Computed values

Formula & Symmetry & System & measured & Functional & Computed E_gap [eV] \\
\hline
trigonal sodium gallate (NaGaO2) & No. 156 & same cell size and shape as CuGaO2 & - & PBE+D3 & 0.32 \\
t-hafnium oxide & - & +3% strain along the [100] axis, no transverse cell relaxation & unstrained HfO2 (phase not stated): band gap = 5.5 eV (bulk) & GW (G₀W₀@LDA) & 6.25 \\